Computed values

GW (G0W0@PBE) predicts that cubic strontium titanate (space group Pm$\bar{3}$m) has a calculated VBM–CBM gap of 3.31 eV. As measured, it has a band gap of 3.2 eV (298 K).

PBEsol gives MoTiSi$_{2}$ (space group P2$_{1}$/m) a distance from molybdenum to the closest atom in its first coordination shell of 2.523 Å and a largest Mo–ligand distance in the first coordination shell of 2.599 Å.